[r²SCAN] tantalum oxide phosphate [P21]: magnetization M = 0.00 μB/atom
[r²SCAN] MnLiAs [P4/nmm]: magnetization M = 0.00 μB/atom
[r²SCAN] Ga3Ta5 [I4/mcm]: magnetization M = 0.00 μB/atom
[r²SCAN] CaPo6Te2 [P4/nmm]: magnetization M = 0.00 μB/atom
[r2SCAN+rVV10] beryllium imide [P4/nmm]: magnetization M = 0.00 μB/atom
[PBEsol] Zr2Pb3N2S2 [P-3m1]: magnetization M = 0.00 μB/atom
[r2SCAN+D4] 3R-Lu2CCl2: magnetization M = 0.00 μB/atom
[r²SCAN] GaV3Ta2 [Cm] (remark: the magnetic order is undecided): magnetization M = 0.00 μB/atom
[r²SCAN] Hf2Ga [I4/mcm]: magnetization M = 0.00 μB/atom
[r²SCAN] BeCu2Li3 [Pmm2]: magnetization M = 0.00 μB/atom
[r2SCAN+U] FeCuLa2O6 [Fm-3m]: magnetization M = 0.30 μB/atom
[PBE] FeTc2Ge [Fm-3m]: magnetization M = 0.00 μB/atom
[r2SCAN+rVV10] Zr2PdSe2S4 [R-3m]: magnetization M = 0.00 μB/atom
[r2SCAN+rVV10] molybdic oxide [P63/m]: magnetization M = 0.00 μB/atom
[HSE06+D3] Mn3SeS2 [Imm2]: magnetization M = 0.00 μB/atom
[PBEsol] ScMoC2 [P63/mmc]: magnetization M = 0.00 μB/atom
[r²SCAN] TaRb2SbO6 [Fm-3m]: magnetization M = 0.00 μB/atom
[r2SCAN+rVV10] Rb2LiAlH6 [P-3m1]: magnetization M = 0.00 μB/atom
[r²SCAN] MnRuAs [P4/nmm]: magnetization M = 0.00 μB/atom; vs experiment: MnRuAs (Fe2P type, P-62m): saturation moment per atom 1.3 μB
[r2SCAN+rVV10] SnBe2F6 [C2]: magnetization M = 0.00 μB/atom
[r2SCAN+rVV10] Ba4P2O [I4mm]: magnetization M = 0.00 μB/atom
[HSE06] celestine (strontium sulphate) [Pnma]: magnetization M = 0.00 μB/atom
[r²SCAN] Zn2RhNb [Fm-3m] (remark: the magnetic order is undecided): magnetization M = 0.06 μB/atom
[r²SCAN] PbP2O6 [P21/c]: magnetization M = 0.00 μB/atom